In-Zn-O in the amorphous phase (In:Zn at. ratio 1:2), Zn atom (bonded to 4 O; 2.59 Å from the defect) at interstitial H (charge +1; as a hydroxyl; nearest metals Zn at 2.3 Å, Zn at 2.4 Å, Zn at 2.6 Å, Zn at 2.6 Å and Zn at 2.6 Å) by r2SCAN (remark: such values missed their lab check; a learned potential made the glass) -> ⁶⁷Zn NQCC (C_Q) 24.9 MHz, quadrupole asymmetry parameter η 0.35
In-Zn-O in the amorphous phase (In:Zn at. ratio 2:1), Zn atom (bonded to 4 O; to 5 O without the defect; 2.45 Å from the defect) at interstitial H (charge -1; as H on metal; nearest metals Zn at 1.7 Å, In at 2.0 Å, Zn at 2.5 Å, In at 3.1 Å and In at 3.3 Å) by HSE06 on r2SCAN geometries (remark: such values missed their lab check; a learned potential made the glass; usually not the lowest form at this charge; includes a lasting rearrangement of the glass) -> ⁶⁷Zn NQCC (C_Q) -34.6 MHz
a-InGaZnO (In:Ga:Zn = 1:3:2), Zn atom (bonded to 5 O; 2.81 Å from the defect) at interstitial H (charge -1; as a hydroxyl; nearest metals Zn at 2.4 Å, Ga at 2.4 Å, In at 2.7 Å, Zn at 2.8 Å and Zn at 2.8 Å) by LAK on r2SCAN geometries (remark: such values missed their lab check; a learned potential made the glass; metals trap two of the electrons, and in HSE06 such forms are almost never as stable as charge +1) -> ⁶⁷Zn NQCC (C_Q) -21.5 MHz
Ga-Zn-O in the amorphous phase (Ga:Zn at. ratio 1:2), Zn atom (bonded to 4 O; 3.65 Å from the defect) at interstitial H (charge -1; as a hydroxyl; nearest metals Zn at 2.4 Å, Zn at 2.4 Å, Zn at 2.4 Å, Zn at 2.7 Å and Ga at 2.9 Å) by LAK on r2SCAN geometries (remark: such values missed their lab check; a learned potential made the glass; it may ionize in a larger cell; metals trap two of the electrons, and in HSE06 such forms are almost never as stable as charge +1; includes a lasting rearrangement of the glass) -> ⁶⁷Zn NQCC (C_Q) 30.4 MHz
a-InGaZnO (In:Ga:Zn = 2:1:1), Zn atom (bonded to 4 O; 3.88 Å from the defect) at an O vacancy holding one H (charge -1; as H on metal; the missing O was bonded to 1 In, 2 Ga and 1 Zn; nearest metals Ga at 1.6 Å, Ga at 1.6 Å, Zn at 2.1 Å, In at 2.1 Å and In at 3.7 Å) by r2SCAN (remark: such values missed their lab check; a learned potential made the glass; it may ionize in a larger cell; metals trap two of the electrons, and in HSE06 such forms are almost never as stable as charge +1) -> ⁶⁷Zn NQCC (C_Q) -19.9 MHz, quadrupole asymmetry parameter η 0.42
In-Zn-O in the amorphous phase (In:Zn at. ratio 1:3), Zn atom (bonded to 5 O; 3.48 Å from the defect) at an O vacancy with one H 2.5 Å away (charge -1; as H on metal; the missing O was bonded to 1 In and 3 Zn; the metals nearest to the vacant site are Zn at 1.5 Å, Zn at 1.7 Å, In at 2.1 Å, Zn at 2.1 Å and Zn at 3.1 Å) by r2SCAN (remark: such values missed their lab check; a learned potential made the glass; it may ionize in a larger cell; metals trap two of the electrons, and in HSE06 such forms are almost never as stable as charge +1; the sign means little, as η is near 1) -> ⁶⁷Zn NQCC (C_Q) 14.0 MHz, quadrupole asymmetry parameter η 0.99
a-InGaZnO (In:Ga:Zn = 5:1:6), Zn atom (bonded to 4 O; 3.09 Å from the defect) at an O vacancy holding two H (charge +2; as one H on metal and a hydroxyl; the missing O was bonded to 2 In and 1 Ga; nearest metals Ga at 1.8 Å, In at 2.3 Å, In at 2.4 Å, Zn at 3.4 Å and Zn at 3.7 Å) by LAK on r2SCAN geometries (remark: such values missed their lab check; a learned potential made the glass) -> ⁶⁷Zn NQCC (C_Q) 27.5 MHz
amorphous InGaZnO4 (cooled at 270 K/ps), Zn atom (bonded to 4 O; 3.80 Å from the defect) at an O vacancy with one H 4.0 Å away (charge -1; as H on metal; the missing O was bonded to 2 In and 1 Ga; the metals nearest to the vacant site are Zn at 1.7 Å, In at 2.0 Å, In at 2.5 Å, Zn at 3.0 Å and Ga at 3.5 Å) by r2SCAN (remark: such values missed their lab check; a learned potential made the glass; it may ionize in a larger cell; metals trap two of the electrons, and in HSE06 such forms are almost never as stable as charge +1) -> ⁶⁷Zn NQCC (C_Q) -12.9 MHz, quadrupole asymmetry parameter η 0.57
Ga-Zn-O in the amorphous phase (Ga:Zn at. ratio 1:1), Zn atom (bonded to 3 O and 1 H; to 4 O without the defect; 1.67 Å from the defect) at interstitial H (charge -1; as H on metal; nearest metals Zn at 1.6 Å, Zn at 1.7 Å, Ga at 2.8 Å, Ga at 3.3 Å and Zn at 3.4 Å) by HSE06 on r2SCAN geometries (remark: such values missed their lab check; a learned potential made the glass; usually not the lowest form at this charge; includes a lasting rearrangement of the glass; the sign means little, as η is near 1) -> ⁶⁷Zn NQCC (C_Q) 21.1 MHz
Ga-Zn-O in the amorphous phase (Ga:Zn at. ratio 1:5), Zn atom (bonded to 4 O at 1.96 to 2.03 Å), quenched structure 3, no defects by HSE06 on r2SCAN geometries (remark: such values missed their lab check; a learned potential made the glass) -> ⁶⁷Zn NQCC (C_Q) -23.6 MHz
Ga-Zn-O in the amorphous phase (Ga:Zn at. ratio 5:1), Zn atom (bonded to 4 O at 1.88 to 2.19 Å), quenched structure 8, no defects by r2SCAN (remark: such values missed their lab check; a learned potential made the glass) -> ⁶⁷Zn NQCC (C_Q) 31.8 MHz, quadrupole asymmetry parameter η 0.69
Ga-Zn-O in the amorphous phase (Ga:Zn at. ratio 2:1), Zn atom (bonded to 4 O; 3.68 Å from the defect) at an O vacancy (charge 0; the missing O was bonded to 3 Ga; nearest metals Ga at 1.3 Å, Ga at 1.8 Å, Ga at 2.9 Å, Zn at 3.4 Å and Ga at 3.5 Å) by r2SCAN (remark: such values missed their lab check; a learned potential made the glass; includes a lasting rearrangement of the glass; the sign means little, as η is near 1) -> ⁶⁷Zn NQCC (C_Q) 26.5 MHz, quadrupole asymmetry parameter η 0.90
In-Zn-O in the amorphous phase (In:Zn at. ratio 1:5), Zn atom (bonded to 4 O; 3.86 Å from the defect) at interstitial H (charge -1; as a hydroxyl; nearest metals Zn at 2.5 Å, Zn at 2.6 Å, Zn at 2.6 Å, Zn at 2.7 Å and In at 2.7 Å) by r2SCAN (remark: such values missed their lab check; a learned potential made the glass; it may ionize in a larger cell; metals trap two of the electrons, and in HSE06 such forms are almost never as stable as charge +1; includes a lasting rearrangement of the glass) -> ⁶⁷Zn NQCC (C_Q) -8.1 MHz, quadrupole asymmetry parameter η 0.22
a-InGaZnO (In:Ga:Zn = 1:3:6), Zn atom (bonded to 4 O; 3.97 Å from the defect) at an O vacancy holding one H (charge -1; as H on metal; the missing O was bonded to 1 Ga and 3 Zn; nearest metals Zn at 1.5 Å, Ga at 1.7 Å, Zn at 2.0 Å, Zn at 2.3 Å and Ga at 3.4 Å) by r2SCAN (remark: such values missed their lab check; a learned potential made the glass; metals trap two of the electrons, and in HSE06 such forms are almost never as stable as charge +1) -> ⁶⁷Zn NQCC (C_Q) 23.5 MHz, quadrupole asymmetry parameter η 0.77
amorphous In-Ga-Zn oxide (In:Ga:Zn = 5:1:3), Zn atom (bonded to 4 O; 3.48 Å from the defect) at an O vacancy holding one H (charge -1; as H on metal; the missing O was bonded to 4 In; nearest metals In at 1.8 Å, In at 1.9 Å, In at 2.1 Å, In at 2.8 Å and Ga at 3.7 Å) by r2SCAN (remark: such values missed their lab check; a learned potential made the glass; it may ionize in a larger cell; metals trap two of the electrons, and in HSE06 such forms are almost never as stable as charge +1; the sign means little, as η is near 1) -> ⁶⁷Zn NQCC (C_Q) -23.1 MHz, quadrupole asymmetry parameter η 0.97